First-principles data

- honeycomb IrNa2O3, V_O[0] center: DFT (r2SCAN) ΔM_tot per vacancy 0.04 Bohr magnetons
- HfN2U (space group I4_1/amd, No. 141), V_N[0] center: DFT (r2SCAN) ΔM_tot per vacancy 1.32 Bohr magnetons
- Cu4Na2S3 (space group C2/m, No. 12), V_Cu[0] center: DFT (r2SCAN) ΔM_tot per vacancy 0.00 Bohr magnetons
- Ir3Ti5 (space group P4/mmm, No. 123), V_Ir[0] center: DFT (r2SCAN) ΔM_tot per vacancy 0.00 Bohr magnetons
- N8Sc3Ti5 (space group R-3m, No. 166), V_N[0] center: DFT (r2SCAN) ΔM_tot per vacancy 0.00 Bohr magnetons
- scheelite-type O4ScV, Vac_O[0] center: DFT (r2SCAN) ΔM_tot per vacancy 2 Bohr magnetons
- Co2Ga4Mn (space group Immm, No. 71), V_Mn[0] center: DFT (r2SCAN) ΔM_tot per vacancy 2.47 Bohr magnetons
- AlBCdO4 (space group I-4, No. 82), V_B[0] center: r²SCAN+rVV10 ΔM_tot per vacancy 1 Bohr magnetons